Calculated properties

Formula, Symmetry, Method, Result
NaLi2LaSb2, P-3m1, PET-OMat-S (machine-learned potential), elastic tensor component C44 31.73 GPa; Poisson's ratio from the Hill-averaged bulk and shear moduli 0.188; longitudinal sound speed in the polycrystalline material 4.059 km/s; polycrystalline transverse sound velocity 2.515 km/s; elastic Debye temperature θD 283.3 K
yttrium copper selenide YCuSe₂, R3̄m, PBEsol+U, elastic tensor component C44 -0.76 GPa
barium zirconium tantalum oxide Ba₂ZrTaO₆, P4/mmm, MACE-MPA-0 (machine-learned potential), elastic tensor component C44 65.85 GPa; Poisson's ratio from the Hill-averaged bulk and shear moduli 0.284; longitudinal sound speed in the polycrystalline material 5.877 km/s; polycrystalline transverse sound velocity 3.229 km/s; elastic Debye temperature θD 436.8 K
LiSr₂NSe, P4/mmm, PET-OMAD-S (machine-learned potential), elastic tensor component C44 31.96 GPa; Poisson's ratio from the Hill-averaged bulk and shear moduli 0.184; longitudinal sound speed in the polycrystalline material 5.192 km/s; polycrystalline transverse sound velocity 3.231 km/s; elastic Debye temperature θD 383.8 K